Simulation summary

PdRhSe3 (R-3), neutral Rh vacancy (V_Rh), 30-atom supercell, elemental reference states / DFT (r2SCAN) / E_form: 1.64 eV
In2Al2NP3 (P3m1), (11-20) surface, 7.7 Å film / r2SCAN+D4 / ionization energy: 5.62 eV
MnFe3Se4 (P-42m) / DFT (r2SCAN) (remark: doubtful: the cells may be in different spin or electronic states, so their differences needn't come from the stated change) / D(E) averaged from about 0.4 eV below to about 0.4 eV above EF: 0.756 states/eV per atom / DOS spin polarization near EF: 29.72 %
PdZrWSe6, Sb substituting for Se (Sb_Se) (site 4 of 6) in a sheet, 1/18 substitution / DFT (r2SCAN) / substitutional energy: 0.61 eV